DFT results

| crystal | symmetry | case | method | remark | result |
|---|---|---|---|---|---|
| La2GeMoO8 | I-4 | neutral Ge vacancy, cell size N_atoms = 48 | LDA | - | total magnetic moment per cell 4 Bohr magnetons; largest single-site spin moment (m_max) 0.790 Bohr magnetons |
| ordered Cd0.625Zn0.375Se | P3m1 | neutral Se vacancy (site 1 of 8), cell size N_atoms = 48 | HSE06 | - | calculated width of the largest electronic gap close to EF 1.551 eV; calculated HOMO-LUMO gap 1.551 eV |
| TaPtNiCu(100) | I-4m2 | 5.7 Å thick film | EAM (force field) | - | specific surface energy 2.2 J/m² |
| MgSc4Ag5 | P4/mmm | Zr dopant on a Sc site (site 2 of 2), substituted fraction x = 1/16 | r2SCAN | - | substitution energy 0.8 eV |
| ScSb3Se4TeS | Pm | - | r2SCAN+D3(BJ) | - | calculated band gap 0.4 eV |
| NaIn2I3(001) | Immm | 7.2 Å thick film | HSE06 | - | electron affinity (EA) 3.2 eV |
| InAl2As2Sb | I-4m2 | neutral Sb on the In site, cell size N_atoms = 54 | r2SCAN | - | calculated HOMO-LUMO gap 0.099 eV |
| MnPt6Ni5(001) | P2/m | 12.9 Å thick film | HSE06 | doubtful | vacuum work function 4.7 eV |